{"formula": "HfZr3Nb2N6", "sg": "P-6m2", "xc": "SCAN+rVV10", "energy of formation [eV per atom]": -1.78}
{"formula": "MgMoCu2", "sg": "P4/mmm", "xc": "HSE06", "remark": "doubtful: it includes the strain energy of another functional's geometry", "energy of formation [eV per atom]": 0.20}
{"formula": "VIr5", "sg": "Cmmm", "xc": "r2SCAN", "energy of formation [eV per atom]": -0.35}
{"formula": "lithium hexafluorostannate (Li2SnF6)", "sg": "P-31m", "xc": "AM05", "remark": "doubtful: it includes the strain energy of another functional's geometry", "energy of formation [eV per atom]": -2.71}
{"formula": "W8Hg", "sg": "I4/mmm", "xc": "LDA", "energy of formation [eV per atom]": 0.28}
{"formula": "chalcopyrite silver indium telluride", "xc": "HSE06", "energy of formation [eV per atom]": -0.42, "measured": "formation enthalpy = -123 kJ/mol, or -0.3187 eV/atom"}
{"formula": "CaPd3B", "sg": "P4mm", "xc": "PBEsol", "energy of formation [eV per atom]": -0.56}
{"formula": "Hf2PdAu3", "sg": "P4mm", "xc": "AM05", "remark": "doubtful: it includes the strain energy of another functional's geometry", "energy of formation [eV per atom]": -0.71}
{"formula": "half-Heusler LaPtBi", "sg": "F-43m", "xc": "LDA", "energy of formation [eV per atom]": -1.04}
{"formula": "tetragonal BiOBr", "sg": "P4/nmm", "xc": "LAK", "remark": "doubtful: it includes the strain energy of another functional's geometry", "energy of formation [eV per atom]": -1.37, "measured": "formation enthalpy = -297 kJ/mol"}
{"formula": "Ti3Ir2CuGa2Al", "sg": "Amm2", "xc": "PBEsol", "energy of formation [eV per atom]": -0.69}
{"formula": "Mg3ZnGe4O12", "sg": "C2", "xc": "LDA", "remark": "doubtful: it includes the strain energy of another functional's geometry", "energy of formation [eV per atom]": -2.29}
{"formula": "MgLiCuZn", "sg": "F-43m", "xc": "WC", "energy of formation [eV per atom]": -0.05}
{"formula": "Al2WO6", "sg": "P-31m", "xc": "LAK", "energy of formation [eV per atom]": -2.88}
{"formula": "Na2Pt2P2S7O", "sg": "Cm", "xc": "WC", "energy of formation [eV per atom]": -0.76}
{"formula": "Be2Zn2Se3Te", "sg": "R3m", "xc": "r²SCAN+rVV10", "energy of formation [eV per atom]": -0.71}
{"formula": "ZnCd2O3", "sg": "Cmc2_1", "xc": "r2SCAN", "energy of formation [eV per atom]": -1.33}
{"formula": "As2S2Se", "sg": "R3m", "xc": "LDA", "energy of formation [eV per atom]": -0.20}
{"formula": "Pd7Pb", "sg": "I4/mmm", "xc": "AM05", "energy of formation [eV per atom]": -0.14}
{"formula": "molybdenum tetraboride (MoB4)", "sg": "P6_3/mmc", "xc": "SCAN", "remark": "doubtful: it includes the strain energy of another functional's geometry", "energy of formation [eV per atom]": -0.22}
{"formula": "Cs3KRb2Au3Br3", "sg": "Cm", "xc": "LDA", "remark": "doubtful: it includes the strain energy of another functional's geometry", "energy of formation [eV per atom]": -0.99}
{"formula": "MgZnC2N4", "sg": "R-3m", "case": "superlattice with a 2 + 2 repeat", "xc": "PET-OMAD-S (machine-learned potential)", "energy of formation [eV per atom]": -0.38}
{"formula": "In2PbBr6", "sg": "R3", "xc": "vdW-DF2", "energy of formation [eV per atom]": -1.03}
{"formula": "MgCdO2", "sg": "R3m", "xc": "PBEsol", "energy of formation [eV per atom]": -1.79}